{"formula": "reaction Mo((CH3)3CN)2(N(CH3)2)* → Mo((CH3)3CN)(N(CH3)2)* + (CH3)3CN* on Mo/Si-terminated tetragonal MoSi2(110)", "xc": "r²SCAN+rVV10//rev-vdW-DF2", "remark": "the same calculation in rev-vdW-DF2 missed its lab check; the saddle has no imaginary mode on a rigid slab", "Ea from the adsorbed reactant [eV]": 0.66}
{"formula": "amorphous Ga-Zn-O with Ga:Zn = 5:1", "case": "O vacancy (charge +1; the missing O was bonded to 4 Ga; nearest metals Ga at 1.8 Å, Ga at 2.0 Å, Ga at 2.2 Å, Ga at 2.4 Å and Ga at 3.0 Å)", "xc": "r2SCAN", "remark": "not checked against measurements; a learned potential made the glass; this form is never the stable one in HSE06", "rms width of the whole ESR spectrum from In, Ga and H hyperfine coupling [mT]": 126.8, "root-mean-square width of the entire electron spin resonance spectrum arising from indium, gallium and hydrogen hyperfine interactions (neglecting the nucleus that broadens it most) [mT]": 8.6, "spin participation number divided by the number of atoms in the cell (N ≈ 170)": 0.026}
{"formula": "amorphous InGaZnO_x (In/Ga/Zn molar ratio 1/4/1)", "case": "O atom (bonded to 1 In and 2 Ga; 3.44 Å from the defect) at interstitial H (charge -1; as a hydroxyl; nearest metals Ga at 2.5 Å, Ga at 2.7 Å, In at 2.7 Å, In at 2.7 Å and Zn at 2.8 Å)", "xc": "HSE06 on r²SCAN geometries", "remark": "such values missed their lab check; a learned potential made the glass; metals trap two of the electrons, and in HSE06 such forms are almost never as stable as charge +1; includes a lasting rearrangement of the glass", "nuclear quadrupole coupling constant C_Q of ¹⁷O [MHz]": 4.44}
{"formula": "gaseous RuO(OH)2F2", "xc": "ωB97X-D3(BJ)", "μ_tot [D]": 0.53}
{"formula": "amorphous In-Ga-O with In:Ga = 1:5", "case": "O atom (bonded to 1 In and 2 Ga; 3.54 Å from the defect) at interstitial H (charge -1; as a hydroxyl; nearest metals Ga at 2.5 Å, In at 2.7 Å, Ga at 2.7 Å, Ga at 2.9 Å and Ga at 2.9 Å)", "xc": "HSE06 on r²SCAN geometries", "remark": "such values missed their lab check; a learned potential made the glass; metals trap two of the electrons, and in HSE06 such forms are almost never as stable as charge +1", "nuclear quadrupole coupling constant C_Q of ¹⁷O [MHz]": 5.99}
{"formula": "V_O with added H near the a-ZrO2/a-Al2O3 interface", "case": "within non-crystalline Al2O3, 0.1 Å from interface no. 1", "xc": "HSE06", "remark": "one site in one model", "total spin magnetic moment (q = -1) [μB]": 0.00, "length of the shortest bond formed by the H atom, with Zr, charge state -1 [Å]": 1.957, "net atomic charge on the H atom from IAO population analysis, charge state -1 [e]": -0.25}
{"formula": "amorphous Ga-Zn oxide (Ga:Zn = 1:2)", "case": "O atom (bonded to 2 Ga and 1 Zn; 3.70 Å from the defect) at interstitial H (charge -1; as a hydroxyl; nearest metals Ga at 2.5 Å, Zn at 2.6 Å, Zn at 2.7 Å, Zn at 2.8 Å and Ga at 2.8 Å)", "xc": "r2SCAN", "remark": "such values missed their lab check; a learned potential made the glass; metals trap two of the electrons, and in HSE06 such forms are almost never as stable as charge +1", "nuclear quadrupole coupling constant C_Q of ¹⁷O [MHz]": 5.22, "quadrupolar asymmetry": 0.67}
{"formula": "clean W(110) surface", "case": "C atom (in C3NiO3; bonded to O and Ni, and to 3 W of the surface; one of 2 alike) of the adsorbed product of the step Ni(CO)4 → Ni(CO)3* + CO*, surface coverage 0.88 nm⁻²", "xc": "PBEsol ΔSCF on r²SCAN+rVV10 geometries", "remark": "its lab check passed, but had no case like this; the product may have lower forms", "C 1s binding energy (referenced to the Fermi level, calibrated to one measured line) [eV]": 284.87}
{"formula": "aqueous cleavage of the Hf-O bond of HfF3-OSi(OH)3 (a cluster model of a silicate of Hf) by water", "case": "+3 explicit H2O, pure H2O, hydrolysis", "xc": "ωB97M-V/C-PCM//B3LYP-D4", "remark": "this method missed its lab check; the change with temperature is unreliable; the metal has fewer neighbors than in many solids, so may react far more easily than its film; the metal may hold too few waters; ωB97M-V's barriers on metals are below measured ones; forms with a further bridge, which can be much lower, were left out", "log10 k (Eyring, per bond, k in s⁻¹, 80 °C, pure water)": 4.0, "log10 k (Eyring, per bond, k in s⁻¹, 160 °C, pure water)": 5.5}
{"formula": "zirconium disilicide", "sg": "#63", "case": "vacancy-mediated Ge diffusion, substitutional on the Si site, bound to V_Si, lattice parameters c < a < b", "xc": "optB86b-vdW on r²SCAN geometries", "remark": "not checked against measurements", "solute–vacancy binding energy (positive = attractive) [eV]": 0.09}
{"formula": "hydroxylated α-cristobalite SiO2(101) (single silanols, 4.9 OH/nm²)", "case": "surface O atom (bonded to H and Si, and to Ru of the adsorbate; level with the adsorbate-free surface's top heavy atom) beside the adsorbed product of the step O-Ru(C5H5)* + HCOOH → O-Ru(O2CH)* + CpH (earlier: RuCp2 binds at O-H and loses Cp as CpH), surface coverage 0.61 nm⁻²", "xc": "r²SCAN ΔSCF on r²SCAN+rVV10 geometries", "remark": "its lab check passed, but had no case like this; the product may have lower forms", "BE(O 1s) relative to E_vac of the surface prior to adsorption (single-line experimental calibration) [eV]": 539.97, "ΔBE(O 1s) vs. the substrate peak [eV]": 1.99, "initial-state contribution to the substrate-referenced oxygen 1s binding-energy shift [eV]": 1.80, "final-state relaxation term in BE(O 1s) − BE(substrate O 1s) [eV]": 0.19}
{"formula": "CaMgSi2O6 with an amorphous structure", "case": "one He atom, at one cell's bottleneck, in a ring of 1 Ca, 2 Mg, 3 Si and 6 O atoms, centred 1.65 Å from the nearest atom of the undisturbed glass, closest contact He to Ca 2.12 Å, at the transition state", "xc": "r²SCAN+rVV10", "remark": "a learned potential made the glass; bonds of the glass change", "He Bader charge [e]": -0.03, "maximum atomic displacement of the glass [Å]": 0.70, "glass strain energy [eV]": 0.29}